Formula	Space group	System	Theory	Remark	Result
InAl7N8	Cm	interstitial Mo, an ordered alloy	r2SCAN with HSE06 band edges	a lower state may be missing; a further charge may be stable	q_max (stable charge states) 4 e; q_min (lowest stable charge state) 0.00 e
reaction Ir(CH2CHCH2)3(g) + 3/2 Al(CH3)2Cl(g) → IrAl(s) + 1/2 AlCl3(g) + 3 CH3CHCH2(g) + 3/2 C2H2(g) + 3/2 H2(g)	-	-	CCSD(T) with measured sublimation enthalpies and rev-vdW-DF2's formation energy of the solid	-	ΔH(298 K) of reaction 0.80 eV
a free-standing (001) film of 6 cation layers cut from polar orthorhombic (Pca21) ZrO2	-	polar axis c, with 2 NH3 taken up on each face per 27 Å² cell, faces named by its polarization as cut	PBEsol on r2SCAN+rVV10 geometries	not checked against measurements; the film left that phase as it relaxed, and what it became depends on the search; rough, as the bare film leaves this phase	E_ads per NH3 on the clean slab (negative if exothermic) -0.965 eV
inward migration of hydrogen at the aluminum-terminated θ-CuAl2(001) surface	-	the most weakly bound atom of an adsorbed layer of 9.6 H atoms/nm² (7 per cell), with the others left on the surface, from its most stable site on the surface to that up to 2.15 Å deep, no tunneling	BEEF-vdW + harmonic transition-state theory on rescaled rev-vdW-DF2 geometries and vibrations	not checked against measurements; the saddle leads to a state with another adatom moved	rate constant at 200 °C expressed as log₁₀(k/s⁻¹) 5.6; rate constant at 300 °C expressed as log₁₀(k/s⁻¹) 6.9; rate constant at 400 °C expressed as log₁₀(k/s⁻¹) 7.8
adsorption structure of Mo(CO)6 on bare, non-hydroxylated β-Ga2O3(010)	-	non-dissociative adsorption, θ = 0.73 nm⁻²	RPBE-D3//r2SCAN+rVV10	not checked against measurements; the surface is metastable, as it has a lower form	adsorption energy (negative if bound) -0.69 eV
rutile TiO2 with 1 Pb_Ti and 1 V_O per 16-f.u. cell	-	most stable configuration found, cell and ions fully relaxed, Cm symmetry, ideal rutile axes (a ≤ b)	DFT-LDA	the same calculation in PBEsol on the r2SCAN+rVV10 structure missed its lab check; the rutile cell is partly reconstructed; the rutile cell can't hold a distortion that may lower it	optical dielectric constant along the a axis 7.05; ion-clamped dielectric constant along b 7.05; optical-frequency dielectric constant for E ∥ c 8.26
amorphous ternary oxide containing indium and gallium in a mole ratio of 1 to 1	-	In atom (bonded to 6 O at 2.07 to 2.22 Å), no defects, quench #3	HSE06 on r2SCAN geometries	such values missed their lab check, which had only other elements; a learned potential made the glass	C_Q(¹¹⁵In) 168 MHz
dissociative electron capture by Te(NH2)2 in the gas phase giving Te(NH2) + NH2⁻	-	-	r2SCAN-D4//ωB97X-D3(BJ)	not checked against measurements	0 K thermochemical limit for the reaction 1.60 eV
wurtzite GaN with Sc on 16.7% of the cation sites	-	(0001) film at -2% biaxial strain, one quasi-random Ga40Sc8N48 cell	r2SCAN meta-GGA	not checked against measurements	v_L along c at constant D 7.92 km/s
monoclinic HfO2	P21/c	Ti interstitial (Ti_i), charge +1, spin 1/2, about Ci symmetry, nucleus: O with 1 Ti at 2.05 Å and 3 Hf at 2.08 to 2.19 Å, 2.05 Å from the atom with the most spin, mean of 2 alike	r2SCAN on HSE06 geometries	-	oxygen-17 quadrupole coupling constant (QCC) 0.62 MHz; ∫(ρ↑ − ρ↓) dV over the atom's Voronoi cell 0.019 electrons
gas-phase electron-impact dissociative ionization e + IrOF2 → IrOF⁺ + F + 2e	-	-	CCSD(T)//ωB97X-D3(BJ)	not checked against measurements; some of this molecule's thresholds have a large triples correction	0 K thermochemical limit for the reaction 13.67 eV
HfSi(201) surface	Pnma	outer planes as cut: Hf/Hf/HfSi/Si at depths of 0.0/0.1/0.7/1.4 Å, axes: 6.9 × 3.8 × 5.2 Å	r2SCAN+rVV10//rev-vdW-DF2	not checked against measurements	surface energy per unit area (at mid-range chemical potentials) 2.9 J/m²
α-Al2O3	-	H–Ca defect pair (H_i–Ca_Al), charge 0, C1 symmetry, local vibrational mode: the highest of 2, mainly a stretch of O-H	r2SCAN meta-GGA	the neighbours' giving way would lower it by roughly 3%	ν_anh(0→1) of the uncoupled mode 3212 1/cm; anharmonic wavenumber of the first overtone 6219 1/cm; anharmonic fundamental wavenumber with deuterium substituted for hydrogen 2375 1/cm; anharmonic isotopic frequency ratio ν_H/ν_D 1.352; percentage change in wavenumber from harmonic to anharmonic -5.9 %
reaction cyclo[C(CH3)CH2CH2CHCH]* → MeCpH* + H* on Pt(111)	-	MeCpH: 1-methylcyclopentadiene	harmonic transition-state theory on RPBE//rev-vdW-DF2	-	base-10 logarithm of the forward reaction rate constant in s⁻¹ at 200 °C 5.2; base-10 logarithm of the forward reaction rate constant in s⁻¹ at 300 °C 6.5; base-10 logarithm of the forward reaction rate constant in s⁻¹ at 400 °C 7.5; log10 of the reverse rate coefficient in s⁻¹ per surface site at 300 °C, for unit coverages of the reacting species 4.7
gas-phase ion-pair process e⁻ + Co(OAc)2 → Co(OAc)⁺ + OAc⁻ + e⁻	-	-	PBE0-D3(BJ)//ωB97X-D3(BJ)	not checked against measurements	0 K thermochemical limit for the reaction 8.87 eV
interstitial F in amorphous In-Ga oxide (In:Ga = 2:1)	-	at a site where it rests at charge -1 as a fluoride ion, with F bonded to Ga at 1.93 Å, In at 2.18 Å, In at 2.48 Å, Fermi level at the conduction band minimum, against ½F2	HSE06 (relaxed in HSE06)	a learned potential made the glass; not checked against measurements; one site in one model; includes a lasting rearrangement of the glass	formation energy of the defect in the -1 charge state -2.63 eV
interstitial oxygen near the interface between amorphous HfO2 and the underlying amorphous InGaZn4O7	-	2.8 Å into the amorphous InGaZn4O7 from interface 1, bonded to 1 In + 1 O + 1 Zn at charge +1, bonded to 1 Ga + 3 Zn at charge -2	HSE06 hybrid DFT	one site in one model; a metastable level; the glass itself may hold the carrier; the defect moves or rebonds away from this site; its depth differs with its charge; this method missed its lab check; includes rebonding	offset ΔQ of the potential energy minima in the configuration coordinate diagram, 0/-1 22.2 amu^½ Å
Σ51 (551)[1-10] symmetric tilt grain boundary in fcc Au	-	-	PBEsol + Landauer transport	the same calculation in r2SCAN missed its lab check; a lower structure may exist	specific resistance 0.160 fΩ m²; ⟨R⟩, average electron reflection probability 12.6 %; area-normalised Landauer conductance, G/A 0.7828 ×10¹⁵ S/m²
decomposition of surface-bound O3 to surface-bound O2 and O on Rh(111) already carrying 9.9 O adatoms per nm²	-	slab cell with a surface area of 1.01 nm²	harmonic transition-state theory on rev-vdW-DF2	this method missed its lab check on clean surfaces' barriers; the layer rearranges into a higher form than its reference, and a lower one may exist; it may split as it lands; the saddle has no imaginary mode on a rigid slab; the search may have missed a lower arrangement of the layer	base-10 logarithm of the forward reaction rate constant in s⁻¹ at 200 °C 10.6; base-10 logarithm of the forward reaction rate constant in s⁻¹ at 300 °C 11.0; base-10 logarithm of the forward reaction rate constant in s⁻¹ at 400 °C 11.2
bromellite (BeO)	-	H–H defect pair (H_i–H_i), ground-state structure at each charge state q	r2SCAN meta-GGA	not checked against measurements	lowest principal value of the force dipole tensor at defect charge q = 0 (positive when it dilates the crystal) 9.4 eV; P_2 (q = 0), elastic dipole tensor eigenvalue with P_1 ≤ P_2 ≤ P_3 (positive for expansion) 9.4 eV; maximum eigenvalue of the elastic dipole tensor P_ij for q = 0 (positive = expansive) 9.7 eV
zinc-blende-type Ga0.75Sc0.25N alloyed with In at a cation fraction of 2.08%	-	no applied stress, one SQS realization with cell contents Ga35Sc12InN48	r2SCAN meta-GGA	not checked against measurements	energy referenced to the wurtzite polymorph 52.9 meV per formula unit
adsorbate-free Mo(110)	-	surface Mo atom (bonded to 10 Mo, and to N of the adsorbate; 0.1 Å above the adsorbate-free surface's top heavy atom; one of 3 alike) beside the adsorbed product of the step NH2* → NH* + H* (earlier: NH2 is adsorbed alone), areal coverage of 0.89 per square nanometer	RPBE ΔSCF on r2SCAN+rVV10 geometries	the product may have lower forms	Mo 3d5/2 core-level binding energy relative to E_F (calibrated against one experimental peak) 227.88 eV; Mo 3d5/2 binding energy shift relative to the substrate peak -0.02 eV
Cu adatom on I-covered Cu(111) (θ = 0.25 ML)	-	-	r2SCAN+rVV10	the added element's arrangement is assumed	adatom–Cu bond length (shortest) at the lowest-barrier diffusion transition state 2.38 Å; elevation above the unadsorbed surface's outermost atom at the activated state of the easiest hop -0.30 Å; Bader charge at the transition state for the most favourable hop 0.30 e; Hirshfeld spin moment (absolute value) of the diffusing adatom at the top of the lowest hopping barrier 0.00 μB
wurtzite AlN with an aluminum vacancy at a 180° domain wall on the (21-30) plane	-	kinked IDB*, kink spacing 2½ cells, migrating by kink motion, charge state -3, one defect per 82 Å² of wall	r2SCAN on r2SCAN+rVV10 geometries	not checked against measurements; a lower path may be missing; uncorrected for its images' field, which can attract the wall	activation energy for the domain wall to step through the defect (easier direction) 0.289 eV; migration barrier for the domain-wall step through the defect, harder direction 0.299 eV; overall energy barrier for the domain wall to pass the defect, easier direction 1.618 eV; overall DW propagation barrier across the defect site (harder direction) 1.823 eV
the gas-phase dissociative ionization e⁻ + SnMe3Et → SnMe2Et⁺ + CH3 + 2 e⁻	-	-	ωB97M-V//ωB97X-D3(BJ)	not checked against measurements	0 K thermochemical limit for the reaction 9.22 eV
CH3OH adsorbed on Ni/Si-terminated NiSi(111)	-	-	detailed balance with unit sticking on rev-vdW-DF2	this method missed its lab check on binding energies	base-10 logarithm of the desorption rate constant in s⁻¹ at 200 °C 8.2; base-10 logarithm of the desorption rate constant in s⁻¹ at 300 °C 9.6; base-10 logarithm of the desorption rate constant in s⁻¹ at 400 °C 10.5
reaction of the OH⁻ ion with Si(GeH3)(OH)2-H (a cluster model of SiGe) in water that breaks the Si-H bond	-	3 extra explicit H2O, [etchant] = 1 M, associative pathway	DLPNO-CCSD(T)/CBS//B3LYP-D4 plus ωB97M-V/SMD solvation	this method missed its lab check	ΔG of the reactant complex vs. separated reactants (25 °C) -10.6 kJ/mol; ΔG‡(TS1) vs. separated reactants (Si–O formation, 25 °C) 41.4 kJ/mol; ΔG(INT) vs. separated reactants (adduct, 25 °C) 2.2 kJ/mol; ΔG(TS2, Si–H cleavage + H transfer) vs. separated reactants at 25 °C 44.4 kJ/mol; relative Gibbs energy of the post-reaction complex (25 °C, separated reactants as zero) -102.3 kJ/mol
hydrogenated amorphous SiCN with 39 atomic percent hydrogen (simulated as Si36N22C28H54)	-	reaction Si-CH3 + H2S → Si-SH + CH4 of one molecule with one Si-CH3 bond, local environment of one typical 1.85 Å bond: 1 H, 2 N and 1 C around the attacked Si, 3 H and 1 Si around the departing C, with angles of 110°, 111° and 111° to the bond at the latter	r2SCAN on r2SCAN+rVV10 geometries	the same calculation in r2SCAN+rVV10 missed its lab check on reaction energies; the glass is a bond-switching model	overall reaction energy from the separated molecule and glass to the reacted glass and gaseous by-product (negative if exothermic) -0.80 eV
Si-for-Al substitution at the Σ9 (221)[1-10] STGB of CsCl-type RuAl	-	replacing the least crowded aluminum atom, one solute atom for every 0.80 nm²	r2SCAN meta-GGA	not checked against measurements	bulk-to-segregation-site energy difference for the solute, substitutional in bulk RuAl as reference (negative = exothermic segregation) 0.58 eV
4H-SiC	-	Pt interstitial (Pt_i), overall spin moment 0 μB when the defect charge is 0, 1 μB when it is -1	HISS	this method missed its lab check	acceptor ionization energy (0/−) 3.18 eV; (0/−) thermodynamic transition level below the conduction band edge 0.50 eV
*Ti(CH2)Cl3 → *TiCl3 + *CH2 on the Si-terminated (111) facet of C54-TiSi2	-	-	harmonic transition-state theory on optB88-vdW//rev-vdW-DF2	the same calculation in rev-vdW-DF2 missed its lab check on barriers	base-10 logarithm of the forward reaction rate constant in s⁻¹ at 200 °C 10.0; base-10 logarithm of the forward reaction rate constant in s⁻¹ at 300 °C 10.4; base-10 logarithm of the forward reaction rate constant in s⁻¹ at 400 °C 10.7; log10 of the reverse rate coefficient in s⁻¹ per surface site at 300 °C, for unit coverages of the reacting species 9.4
low-density amorphous structure of InGaZnO4 at 5.24 grams per cubic centimetre	-	Ga atom (neighbours O at 1.84, 1.88 and 1.88 Å; H at 1.63 Å; nearest metal In at 3.01 Å; 1.62 Å from the defect) at an O vacancy holding two H (charge +2; as one H on metal and a hydroxyl; the missing O was bonded to 1 In, 1 Ga and 1 Zn; nearest metals Ga at 1.6 Å, Zn at 2.0 Å, Zn at 3.0 Å, In at 3.0 Å and In at 3.6 Å)	r2SCAN ΔSCF	not checked against measurements; a learned potential made the glass; without the cell's charged background, about 0.2 eV higher per unit of positive charge	Ga 2p core-level binding energy shift relative to the Ga average in the defect-free film 0.34 eV